First-principles data

Compound, Space group, Theory, Remark, Energy of mixing from PbO and BaO in the Pbcm structure [meV/atom]
Ba3PbO4, Amm2, r2SCAN+D3(BJ), doubtful: the cell and its end members may not have kept one structure, -31.97
BaPbO2, Pmc21, rSCAN, doubtful: it includes the strain energy of another functional's geometry, -41.98